According to r2SCAN+rVV10, AgMg2InSe4 (#8) has an average QTAIM atomic volume of Ag of 23.8 Å3, an average QTAIM atomic volume of Mg of 6.9 Å3, an average QTAIM atomic volume of In of 20.7 Å3 and an average QTAIM atomic volume of Se of 38.9 Å3.

According to r²SCAN, La2N2S (#15) has a La 5d PDOS per atom integrated over occupied states of 1.5, a normalized first moment of the occupied La 5d projected density of states about the VBM of -3.61 eV, a La 4f PDOS per atom integrated over occupied states of 0.3, a normalized first moment of the occupied La 4f projected density of states about the VBM of -2.31 eV, a N 2p PDOS per atom integrated over occupied states of 3.5 and a normalized first moment of the occupied N 2p projected density of states about the VBM of -4.51 eV.

According to r²SCAN, TaNb5C4 (C2/m) has a ρλ along the worst axis of 36.7 ×10⁻¹⁶ Ω m².

According to r2SCAN+rVV10, C8H16HgN6S2 (#15) has a H 1s PDOS per atom integrated over occupied states of 0.6, a normalized first moment of the occupied H 1s projected density of states about the VBM of -5.42 eV, a S 3p PDOS per atom integrated over occupied states of 4.5 and a normalized first moment of the occupied S 3p projected density of states about the VBM of -1.28 eV.

At the r²SCAN level, V2MnRu3 (#123) shows a theoretical bandgap energy of 0.00 eV.

At the r²SCAN level, Sc6Ru5As (#71) shows an As 4p PDOS per atom integrated over occupied states of 3.9 and an As 4p-band center vs. EF (occupied states) of -4.01 eV.

According to r²SCAN, thortveitite-type Y2Si2O7 has a principal component of the electric field gradient at the yttrium site of 9.59 ×10²¹ V/m², an EFG asymmetry parameter η at the Y site of 0.54, a principal component of the electric field gradient at the silicon site of 2.11 ×10²¹ V/m² and an EFG asymmetry parameter η at the Si site of 0.35.

At the r2SCAN+rVV10 shifted to the HSE06 gap level, C20H12Cd3N2O12 (#2) shows an index of refraction at 37° to the b-axis for a wavelength of 589 nm of 1.63, a n(589 nm) at 52° from the a axis of 2.01 and a n(589 nm) at 42° from the a axis of 2.04.

According to r²SCAN, La4Y15Sc (#123) has a nearest-neighbour Y–Sc distance of 3.55 Å, a minimum Y–Y interatomic distance of 3.55 Å and a nearest-neighbour La–Y distance of 3.61 Å.

According to r²SCAN, Sc5PdAg4 (#123) has a nearest-neighbour Sc–Pd distance of 2.87 Å and a nearest-neighbour Sc–Ag distance of 2.94 Å.

According to r²SCAN, LaAgZn2 (#216) has a 5d-projected local density of states at the Fermi level per eV per lanthanum atom of 0.79, a 4f-projected local density of states at the Fermi level per eV per lanthanum atom of 0.088, a 4d-projected local density of states at the Fermi level per eV per silver atom of 0.039 and a 3d-projected local density of states at the Fermi level per eV per zinc atom of 0.006.

At the r²SCAN level, Pd9Ga2Te (#123) shows a Pd 4d PDOS per atom integrated over occupied states of 9.3, a Pd 4d-band center vs. EF (occupied states) of -2.71 eV, a Ga 4s PDOS per atom integrated over occupied states of 1.2, a Ga 4s-band center vs. EF (occupied states) of -6.38 eV, a Ga 4p PDOS per atom integrated over occupied states of 1.9 and a Ga 4p-band center vs. EF (occupied states) of -3.81 eV.

At the r²SCAN level, Ag2HgSiO4 (Fmm2) shows a principal component of the electric field gradient at the silver site of 7.37 ×10²¹ V/m², an EFG asymmetry parameter η at the Ag site of 0.90, a principal component of the electric field gradient at the silicon site of 1.48 ×10²¹ V/m² and an EFG asymmetry parameter η at the Si site of 0.85.

At the r²SCAN level, Ir2PdZn6 (#162) shows an ωp of 5.14 eV, an rms band velocity at the Fermi level of 7.24 ×10⁵ m/s, a ρλ of 14.0 ×10⁻¹⁶ Ω m², a min. plasma freq. of 5.11 eV, a largest principal plasma frequency of 5.16 eV and a best-axis ρλ of 12.2 ×10⁻¹⁶ Ω m².

At the r²SCAN level, BeCrCm3S7 (#173) shows an absolute local spin moment on Cr including SOC of 2.64 μ_B and an absolute local spin moment on curium including SOC of 6.48 μ_B.

At the r²SCAN level, ScPd5Pt6 (#71) shows an unscreened Drude ħω_p of 4.24 eV, a lowest bare plasma energy over all polarisations of 3.93 eV, a quasi-static Q_LSPR (−ε1/ε2) at 633 nm of 0.81, a solar energy absorption of an opaque layer of 27 %, a VLT (10 nm film) of 21 % and a hyperbolic bandwidth of 0.00 eV.

At the r2SCAN+rVV10 level, Ba3MnS5 (#140) shows a formation energy of -1.88 eV/atom.

At the r2SCAN with spin–orbit coupling level, Ti5Bi (#65) shows a magnetic anisotropy energy density of 0.12 MJ/m³ and a magnetic anisotropy ΔE of 0.082 meV per magnetic atom.

At the r²SCAN level, MgNi4P2 (#136) shows an ωp of 3.71 eV, an rms band velocity at the Fermi level of 3.80 ×10⁵ m/s, a ρλ of 15.2 ×10⁻¹⁶ Ω m², a min. plasma freq. of 3.35 eV, a largest principal plasma frequency of 4.35 eV and a best-axis ρλ of 12.2 ×10⁻¹⁶ Ω m².

At the r2SCAN+rVV10 level, Ba4PtN (#12) shows a G-modulus of 5.6 GPa, a Young's modulus of 15.2 GPa, a Poisson's ratio of 0.36, a mass density of 5.28 g cm⁻³, a bulk modulus under hydrostatic loading of 17.2 GPa and a universal anisotropy index (5G_V/GR + KV/KR − 6) of 15.

At the HSE level, Ca2SiSe4 (#62) shows a theoretical minimum vertical gap between the valence and conduction bands of 3.46 eV and a theoretical band-gap energy (incl. SOC) of 3.44 eV.

According to r²SCAN, NbCo2B (#14) has a Bader partial charge averaged over Nb sites of 1.35 e, a Bader partial charge averaged over Co sites of -0.30 e and a Bader partial charge averaged over B sites of -0.75 e.

According to r²SCAN, Ce2Pt2In (#127) has a density of electronic states at εF of 1.26 per eV per atom.

At the r2SCAN+rVV10 level, Sr2AuSb (#225) shows a theoretical bandgap energy of 0.80 eV.